According to HSE06+TS, Ba5Sb2Te5F6 (No. 8) (scheme: MBD-FI, parts: layers) has an exfoliation energy from HSE06 with the Tkatchenko–Scheffler correction of 27.1 meV/Å².